Formula & System & Method & Remark & Infrared intensity per cell for polarization perpendicular to the surface [km/mol] \\
\hline
hydroxylated α-cristobalite SiO2(101) (single silanols, 4.9 OH/nm²) & band of the Si-O stretch of OH bonded to Si (mixed with the bend of OH bonded to Si; motion of the slab's own bonds; one mode per cell) at the reacting site after the step O-MoOCl3* + H2S → O-MoOCl2(SH)* + HCl (earlier: MoOCl4 binds at O-H and loses Cl as HCl), 1.6 nm² cell & PBEsol & not checked against measurements; the product may have lower forms & 6.1 \\